| Formula | Space group | System | Method | Result | experiment |
|---|---|---|---|---|---|
| Sc2SnP | Cmcm | - | PET-OMat-S (machine-learned potential) | energy of formation -1.00 eV per atom | - |
| ZrHfLu2N2O4 | C2 | - | r2SCAN+D3(BJ) | static permittivity 35.9 | - |
| Ga2AgTa | P4/mmm | - | PBEsol | energy of formation -0.09 eV per atom | - |
| ZnHgCd2Se4 | Pmm2 | - | PBEsol | bulk modulus 54 GPa | - |
| NaH4WNS4 | I-4 | - | HSE06+D3 | theoretical band gap 2.74 eV | - |
| ordered ZnS0.2Te0.8 | R3m | sheared by +3.38% between the [11-20] and [0001] axes | HSE06 | lowest optical phonon at the zone centre (negative if imaginary) 31.08 cm⁻¹ | - |
| ZnAg2SiSTe3 | Cm | - | TM | volume 26.4 Å³ per atom | - |
| SnZn3Mg3O8 | C2/m | - | PBEsol | static permittivity 15.5 | - |
| α-SnSe | Pnma | +1.6% uniaxial strain along [100] | PBEsol0 | theoretical smallest direct gap 1.931 eV | unstrained SnSe (Pnma): smallest direct gap 1.3 eV (bulk) |
| GaAl2BSb4 | P3m1 | - | PET-MAD-S 1.6 (machine-learned potential) | energy of formation 0.03 eV per atom | - |
| Bi3GaSe3Te3 | Pm | - | r2SCAN+rVV10 | mean distance from the Bi site to its 6 nearest neighbours 3.055 Å | - |
| Bi2Ca2Ba | P-3m1 | - | revM11 | theoretical smallest direct gap 5.390 eV | - |
| HfTi3Si2C6 | P3m1 | -0.75% biaxial strain in the (0001) plane | PBEsol | energy relative to the unstrained cell 1.446 meV/atom; mean in-plane stress, positive in tension -2.511 GPa | - |
| CSi3 | P-6m2 | +1.5% isotropic strain within the (0001) plane | PET-OMat-S (machine-learned potential) | energy relative to the unstrained cell 2.022 meV/atom; mean in-plane stress, positive in tension 1.786 GPa | - |
| ZnAg2Au | P4/mmm | - | rMS-RPBEl | density of states within about 0.2 eV of the Fermi level 0.282 states/eV per atom; mean Fermi velocity 10.91 10⁵ m/s | - |
| InCdAsTe | R3m | - | PBEsol | volume 31.1 Å³ per atom | - |